Ta2WCo5 (Pmmm) (at 12 GPa) was studied in DFT (PBEsol), where its electronic density of states near the Fermi level (within about 0.2 eV) equals 0.914 states/eV per atom.
Within hybrid DFT (HSE06), Cu₄GeHg₂S₄Se₄Si (P1) (under biaxial strain of -1.6% in the (010) plane) is found to have a d_max from Hg to its first coordination shell of 2.659 Å and a perpendicular strain ε⊥ along the (010) normal of 1.180 %.